Calculated properties

r2SCAN+rVV10//rev-vdW-DF2 run on splitting of chemisorbed Mo(PF₃) into a molybdenum adatom and adsorbed PF₃ on Mo(110) (remark: the same calculation in rev-vdW-DF2 missed its lab check; no saddle, as the path falls straight to the products) finished: maximum energy along the proposed reaction path, relative to the adsorbed reactant = 0.33 eV
rev-vdW-DF2 run on the reaction Mo(NH2)I4* → Mo(NH2)I3* + I* on Mo/N-terminated β-Mo2N(001) (remark: this method missed its lab check; no saddle, as the path falls straight to the products) finished: maximum energy along the proposed reaction path, relative to the adsorbed reactant = 0.00 eV